Computed values

r2SCAN+rVV10 run on amorphous Si89C11 at 2.229 g/cm³ (remark: a learned potential made the glass) finished: tensile modulus = 116 GPa, average bond length = 2.294 Å, energy of formation = 0.299 eV atom⁻¹, pressure P = -4.4 GPa
r2SCAN with HSE06's shift run on amorphous Hf44Y35Ti21 oxide (remark: a learned potential made the glass) finished: computed E_g (Tauc) = 4.51 eV, optical constant n at 633 nm = 2.102
r2SCAN with HSE06's shift run on glassy Se0.41Ge0.32Sb0.27 (remark: a learned potential made the glass) finished: optical constant n at 1550 nm = 4.196
r2SCAN with HSE06's shift run on glassy Se0.67Ge0.28Sn0.05 (remark: a learned potential made the glass; this method failed a lab check: Tauc gap, between like materials) finished: computed E_g (Tauc) = 1.48 eV
r2SCAN+rVV10 run on glassy Ga0.4Zn0.32Zr0.28Ox (remark: a learned potential made the glass) finished: mass per unit volume = 5.369 g/cm3, tensile modulus = 109 GPa, mean coordination of the cations = 4.97, average bond length = 2.003 Å, energy of formation = -2.43 eV atom⁻¹
r2SCAN+rVV10 run on glassy In0.5Ga0.23Sn0.18Zn0.09Ox (remark: a learned potential made the glass) finished: mass per unit volume = 6.428 g/cm3, tensile modulus = 111 GPa, mean coordination of the cations = 5.30, average bond length = 2.074 Å, energy of formation = -1.81 eV atom⁻¹
r2SCAN with HSE06's shift run on glassy Zr0.39La0.22Si0.2Y0.19Ox (remark: a learned potential made the glass) finished: computed E_g (Tauc) = 5.46 eV, optical constant n at 633 nm = 1.998
r2SCAN+rVV10 run on amorphous Si76Y17Al7 oxynitride with 62% N (remark: a learned potential made the glass) finished: mass per unit volume = 3.452 g/cm3, tensile modulus = 176 GPa, mean coordination of the cations = 4.43, average bond length = 1.887 Å, energy of formation = -1.93 eV atom⁻¹
r2SCAN+rVV10 run on glassy lanthanum oxynitride (LaO1.225N0.183) (remark: a learned potential made the glass) finished: mass per unit volume = 6.148 g/cm3, tensile modulus = 75.2 GPa, mean coordination of the cations = 5.91, average bond length = 2.453 Å, energy of formation = -3.29 eV atom⁻¹
r2SCAN run on glassy hafnium silicon oxynitride (Hf0.75Si0.25O0.8N0.8) (remark: a learned potential made the glass) finished: low-frequency dielectric constant = 20.6
r2SCAN run on non-crystalline Ge44Te24S18Se14 (remark: a learned potential made the glass) finished: low-frequency dielectric constant = 19.3
r2SCAN run on melt-quenched amorphous Co0.78B0.12Si0.1 (remark: a learned potential made the glass) finished: mass per unit volume = 8.101 g/cm3, mean coordination number ⟨r⟩ = 12.2, average bond length = 2.440 Å, energy of formation = -0.0126 eV atom⁻¹
r2SCAN with HSE06's shift run on glassy germanium-tellurium-sulfur (30 at.% Ge, 20 at.% Te and 50 at.% S) (remark: a learned potential made the glass) finished: optical constant n at 1550 nm = 2.483
r2SCAN with HSE06's shift run on glassy Se0.54Ge0.22Sb0.16Ga0.08 (remark: a learned potential made the glass; this method failed a lab check: Tauc gap, between like materials) finished: computed E_g (Tauc) = 1.12 eV
r2SCAN+rVV10 run on glassy Se0.68Ge0.16As0.09Si0.07 (remark: a learned potential made the glass) finished: mass per unit volume = 3.979 g/cm3, tensile modulus = 13.6 GPa, mean coordination number ⟨r⟩ = 2.56, average bond length = 2.368 Å, energy of formation = -0.197 eV atom⁻¹
r2SCAN with HSE06's shift run on amorphous In71Zn15Mg14 oxide (remark: a learned potential made the glass) finished: optical constant n at 633 nm = 2.102
r2SCAN+rVV10 run on amorphous Ta60Zr32Ba8 oxide (remark: a learned potential made the glass) finished: mass per unit volume = 7.131 g/cm3, tensile modulus = 110 GPa, mean coordination of the cations = 6.41, average bond length = 2.144 Å, energy of formation = -3.27 eV atom⁻¹
r2SCAN+rVV10 run on amorphous Al40Sn30In20Ga10 oxide (remark: a learned potential made the glass) finished: mass per unit volume = 5.411 g/cm3, tensile modulus = 139 GPa, mean coordination of the cations = 5.20, average bond length = 1.978 Å, energy of formation = -2.33 eV atom⁻¹
r2SCAN with HSE06's shift run on glassy Ta0.85Ge0.1Si0.05Ox (remark: a learned potential made the glass) finished: computed E_g (Tauc) = 4.78 eV, optical constant n at 633 nm = 2.035
r2SCAN with HSE06's shift run on amorphous Hf51Sr30Zr19 oxide (remark: a learned potential made the glass) finished: computed E_g (Tauc) = 5.33 eV, optical constant n at 633 nm = 1.968
r2SCAN run on amorphous Y35Sc29Si22Al14 oxide (remark: a learned potential made the glass) finished: ΔE_f = -3.481 eV atom⁻¹
r2SCAN+rVV10 run on glassy silicon aluminum zirconium boron oxynitride (Si0.6Al0.21Zr0.1B0.09O1.439N0.274) (remark: a learned potential made the glass) finished: mass per unit volume = 2.788 g/cm3, tensile modulus = 100 GPa, mean coordination of the cations = 4.09, average bond length = 1.726 Å, energy of formation = -2.67 eV atom⁻¹
r2SCAN with HSE06's shift run on glassy zirconium lanthanum oxynitride (Zr0.92La0.08O1.627N0.222) (remark: a learned potential made the glass) finished: computed E_g (Tauc) = 3.98 eV, optical constant n at 633 nm = 2.284
r2SCAN with HSE06's shift run on amorphous Sn58Ga35In7 oxide (remark: a learned potential made the glass) finished: optical constant n at 633 nm = 2.025